Computed values

## Ag4Zn in C2/m, (100) surface, 9.5 Å film
HSE06 results
remark: doubtful: it includes the strain energy of another functional's geometry
surface energy γ: 1.0 J m⁻²

## Ru3Co2Ni2 in Cm, (010) surface, 5.1 Å film
PBEsol results
surface energy γ: 3.0 J m⁻²

## tetragonal V<sub>2</sub>Ti<sub>2</sub>ZrN<sub>5</sub> in I4/mmm, #139, (110) facet, 4.2 Å thick
PET-OMat-S (machine-learned potential) results
surface energy γ: 0.9 J m⁻²

## cubic Zr<sub>2</sub>Hf<sub>6</sub>N in Fm-3m, #225, (111) facet, 20.6 Å thick
r2SCAN+SOC results
remark: doubtful: it includes the strain energy of another functional's geometry
surface energy γ: 1.9 J m⁻²

## trigonal Ag<sub>2</sub>Pt in P-3m1, #164, (10-11) facet, 4.6 Å thick
HISS results
remark: doubtful: it includes the strain energy of another functional's geometry
surface energy γ: 1.4 J m⁻²

## MnFe2Ni3 in Amm2, (010) surface, 6.9 Å film
MEAM (force field) results
surface energy γ: 2.0 J m⁻²

## tetragonal Pd<sub>4</sub>WV in P4/mmm, #123, (110) facet, 7.7 Å thick
HSE06 results
remark: doubtful: it includes the strain energy of another functional's geometry
surface energy γ: 2.0 J m⁻²

## rhombohedral metallic rhodium in R-3m, #166, (0001) facet, 4.4 Å thick
rMS-RPBEl results
remark: doubtful: it includes the strain energy of another functional's geometry
surface energy γ: 2.1 J m⁻²

## orthorhombic RbPS<sub>3</sub> in Immm, #71, (110) facet, 21.4 Å thick
HSE06 results
surface energy γ: 0.1 J m⁻²

## monoclinic BiCa<sub>2</sub>F in P2<sub>1</sub>/c, #14, (001) facet, 3.4 Å thick
HISS results
remark: doubtful: it includes the strain energy of another functional's geometry
surface energy γ: 0.4 J m⁻²

## orthorhombic ZnCu<sub>2</sub>Au in Pmm2, #25, (110) facet, 8.7 Å thick
r2SCAN results
surface energy γ: 1.1 J m⁻²

## inverse Heusler AlCoFe<sub>2</sub>, (110) facet, 9.9 Å thick
HSE06 results
remark: doubtful: it includes the strain energy of another functional's geometry
surface energy γ: 1.6 J m⁻²